Simulation summary

When the (001) surface of alpha-PbO2-type GeO2 in Pbcn (9.6 Å film) is calculated with SCAN, the electron affinity is 5.11 eV.
We ran HSE06@PBE on wurtzite InP(10-10) in P63mc, No. 186 (7.3-Å-thick slab) and found that its electron affinity is 3.86 eV. Measurements on InP (F-43m) find an electron affinity of 4.4 eV (300 K).